Computed values

At the r²SCAN+rVV10//rev-vdW-DF2 level, NH2/Ni2Al3(10-11) adlayer system with Al termination (cell cross-section 1.21 nm^2) (remark: not checked against measurements; the surface itself rearranges) shows an average formation energy per adsorbate with respect to NH3 and H2 gases, 10.8 adsorbates/nm² of -1.03 eV, an average formation energy per adsorbate with respect to NH3 and H2 gases, 11.6 adsorbates/nm² of -0.94 eV and an average formation energy per adsorbate with respect to NH3 and H2 gases, 13.2 adsorbates/nm² of -0.78 eV.

At the r²SCAN+rVV10 level, an unsupported 6-cation-layer (010) slab cleaved from ferroelectric o-ZrO2 (Pca21) (polar axis along c, 2 HF adsorbed on each surface per 27 Å² cell) (remark: not checked against measurements) shows an interlayer spacing between cation layers 1 and 2 (numbered from the surface, averaged over both faces) of 2.324 Å, an interlayer spacing between cation layers 2 and 3 (numbered from the surface, averaged over both faces) of 2.707 Å and an interlayer spacing between cation layers 3 and 4 (numbered from the surface, averaged over both faces) of 2.349 Å.

According to r²SCAN+rVV10//rev-vdW-DF2, the step H2O* + F* → HF* + OH* on Mo(321) with a preadsorbed F coverage of 10.8 nm⁻² (cell cross-section 1.11 nm^2) (remark: not checked against measurements) has a reaction energy at infinite separation of the adsorbed species of -0.01 eV.

According to HSE06 ΔSCF on r²SCAN+rVV10 geometries, a C atom (bonded to 2 F and C; one of 2 alike) of intact adsorbed hexafluorobutadiene on fluorinated m-HfO2(-111) slab with 18.3 F atoms per nm² of surface (adsorption density 0.76 nm⁻²) (remark: not checked against measurements; the surface is metastable, as it has a lower form) has a C 1s core-level shift with respect to C bound to 2 F and another C in gaseous C4F6 of -0.46 eV.